{"formula": "m-HfO2", "case": "oxygen-oxygen pair (O_{i}–O_{i}), charge -1, spin 1/2, about C1 symmetry, nucleus: O with 2 O at 2.01 to 2.27 Å and 3 Hf at 2.09 to 2.36 Å, part of the defect and with the most spin", "xc": "r²SCAN on HSE06 geometries", "remark": "this charge is never the stable one", "quadrupole coupling eQVzz/h of ¹⁷O [MHz]": -7.53, "net spin on the atom (in its Voronoi cell) [electrons]": 0.543}
{"formula": "alpha-quartz SiO2", "sg": "P3_221", "case": "carbon-germanium pair (C_{O}–Ge_{Si}), charge -1, spin 1/2, about C1 symmetry, nucleus: O with 1 Si at 1.60 Å and 1 Ge at 1.78 Å, 2.93 Å from the atom with the most spin", "xc": "r²SCAN on HSE06 geometries", "quadrupole coupling eQVzz/h of ¹⁷O [MHz]": -5.10, "net spin on the atom (in its Voronoi cell) [electrons]": 0.012}
{"formula": "wurtzite ZnO", "case": "copper-vacancy pair (Cu_{Zn}–Vac_{Zn}), charge -2, spin 1/2, about Cs symmetry, nucleus: O with 3 Zn at 1.95 to 1.96 Å and 1 Cu at 2.08 Å, 2.08 Å from the atom with the most spin, mean of 2 alike", "xc": "r²SCAN on HSE06 geometries", "quadrupole coupling eQVzz/h of ¹⁷O [MHz]": 0.67, "net spin on the atom (in its Voronoi cell) [electrons]": 0.047}
{"formula": "sapphire (Al2O3)", "case": "interstitial copper atom (Cu_{i}), charge 0, spin 1/2, about C1 symmetry, nucleus: O with 4 Al at 1.89 to 2.03 Å and 1 Cu at 2.33 Å, 3.7 Å from the atom with the most spin", "xc": "r²SCAN on HSE06 geometries", "remark": "this charge is never the stable one", "quadrupole coupling eQVzz/h of ¹⁷O [MHz]": 2.02, "net spin on the atom (in its Voronoi cell) [electrons]": 0.016}